Simulation summary

## amorphous HfO2 surface with an OH density of 6.7 nm⁻², HfI4 adsorbed on a full inhibitor layer of butanethiol (bound by BuSH + OH* → C4H9S* + H2O; 3.3 per nm²), less one molecule per cell,, at a gas pressure of 10 Pa, in a 1.19 nm² simulation cell
transition-state theory on rev-vdW-DF2//r2SCAN+rVV10 results
remark: not checked against measurements; one patch of a glass that a learned potential made; with estimated vibrations
log10 of the fractional coverage of physisorbed or chemisorbed intact molecules in equilibrium with the gas at 250 °C, not counting reactions: -2.1

## amorphous SiO2 with 4.1 OH per nm², HfCl4 adsorbed on a full inhibitor layer of CF3COOH (bound by CF3COOH + OH* → C2O2F3* + H2O; 3.4 per nm²), less one molecule per cell,, 1.45 nm² cell, gas at 10 Pa
transition-state theory on optB88-vdW//r2SCAN+rVV10 results
remark: not checked against measurements; one patch of a glass that a learned potential made; the slab has a lower form; with estimated vibrations
log10 of the fractional coverage of physisorbed or chemisorbed intact molecules in equilibrium with the gas at 250 °C, not counting reactions: -5.0

## amorphous Si3N4 with 4.3 NH2 and 4.3 NH per nm², dimethylbis(methylcyclopentadienyl)hafnium adsorbed on a full inhibitor layer of acetylacetone (enol) (bound by Hacac + NH2* → C5H7O2* + NH3; 3.4 per nm²), 1.16 nm² cell, gas at 10 Pa
transition-state theory on rev-vdW-DF2//r2SCAN+rVV10 results
remark: not checked against measurements; one patch of a glass that a learned potential made; the slab has a lower form; with estimated vibrations
log10 of the fractional coverage of physisorbed or chemisorbed intact molecules in equilibrium with the gas at 250 °C, not counting reactions: -8.7

## bare W(110), MoOCl4 adsorbed on a full inhibitor layer of butanal (bound by butanal → C4H7O* + ½ H2; 4.0 per nm²), 1.48 nm² cell, gas at 10 Pa
transition-state theory on rev-vdW-DF2//r2SCAN+rVV10 results
remark: not checked against measurements; it binds more strongly between the inhibitors; rates may be too high at low temperature; the adsorbed precursor is ionized, so this holds only at about one per cell; with estimated vibrations
log10 of the fractional coverage of physisorbed or chemisorbed intact molecules in equilibrium with the gas at 400 °C, not counting reactions: -5.6

## bare Ru(0001), (1,3-cyclohexadiene)(p-cymene)ruthenium adsorbed on a full inhibitor layer of (dimethylamino)trimethylsilane (bound by SiMe3(NMe2) → SiC5H14N* + ½ H2; 1.9 per nm²), 1.57 nm² cell, gas at 10 Pa
transition-state theory on r2SCAN+rVV10 results
remark: not checked against measurements; with estimated vibrations
log10 of the fractional coverage of physisorbed or chemisorbed intact molecules in equilibrium with the gas at 250 °C, not counting reactions: -10.3

## clean TiN (100) facet, tetrakis(dimethylamido)hafnium adsorbed on a full inhibitor layer of butylphosphonic acid (bound by BuPO3H2 → PC4H10O3* + ½ H2; 5.6 per nm²), at a gas pressure of 10 Pa, in a 1.78 nm² simulation cell
transition-state theory on r2SCAN+rVV10 results
remark: not checked against measurements; its electronic state is in doubt; with estimated vibrations
log10 of the fractional coverage of physisorbed or chemisorbed intact molecules in equilibrium with the gas at 250 °C, not counting reactions: -10.7

## clean Cu(100), HfCl4 adsorbed on a full inhibitor layer of aniline (bound by aniline → C6H6N* + ½ H2; 3.9 per nm²), less one molecule per cell,, at a gas pressure of 10 Pa, in a 1.01 nm² simulation cell
transition-state theory on r2SCAN+rVV10 results
remark: not checked against measurements; the inhibitors move aside, over an unknown barrier; with estimated vibrations
log10 of the fractional coverage of physisorbed or chemisorbed intact molecules in equilibrium with the gas at 250 °C, not counting reactions: 0.0

## Cu2O(100) slab with 5.6 bridge-bonded OH per nm² (native Cu oxide model), MoOF4 adsorbed, at a gas pressure of 10 Pa, in a 1.43 nm² simulation cell
transition-state theory on r2SCAN+rVV10 results
remark: not checked against measurements; an electron probably moves on adsorption
log10 of the fractional coverage of physisorbed or chemisorbed intact molecules in equilibrium with the gas at 250 °C, not counting reactions: 0.0

## H-capped silicon (100)-(2×1) surface, one H on each atom of the dimers, Si3H8 adsorbed, at a gas pressure of 10 Pa, in a 1.18 nm² simulation cell
transition-state theory on rev-vdW-DF2//r2SCAN+rVV10 results
remark: not checked against measurements
log10 of the fractional coverage of physisorbed or chemisorbed intact molecules in equilibrium with the gas at 250 °C, not counting reactions: -9.2

## hydroxylated (0001) face of hexagonal La2O3 at an areal OH density of 10.0 nm⁻², HfCl4 adsorbed, at a gas pressure of 10 Pa, in a 1.20 nm² simulation cell
transition-state theory on HSE06-D3(BJ)//r2SCAN+rVV10 results
remark: not checked against measurements; includes a rearrangement of the surface; the slab has a lower form; the surface has many forms, and lower ones may exist
log10 of the fractional coverage of physisorbed or chemisorbed intact molecules in equilibrium with the gas at 250 °C, not counting reactions: 0.0

## amorphous Ta2O5 surface with an OH density of 4.7 nm⁻², (ethylcyclopentadienyl)(pyrrolyl)ruthenium adsorbed, at a gas pressure of 10 Pa, in a 1.27 nm² simulation cell
transition-state theory on r2SCAN+rVV10 results
remark: not checked against measurements; one patch of a glass that a learned potential made; the slab has a lower form
log10 of the fractional coverage of physisorbed or chemisorbed intact molecules in equilibrium with the gas at 250 °C, not counting reactions: 0.0

## clean Mo(110), MoO2Cl2 adsorbed on a full inhibitor layer of benzenethiol (bound by PhSH → C6H5* + S* + ½ H2; 2.0 per nm²), less one molecule per cell,, at a gas pressure of 10 Pa, in a 1.54 nm² simulation cell
transition-state theory on rev-vdW-DF2//r2SCAN+rVV10 results
remark: not checked against measurements; with estimated vibrations
log10 of the fractional coverage of physisorbed or chemisorbed intact molecules in equilibrium with the gas at 400 °C, not counting reactions: 0.0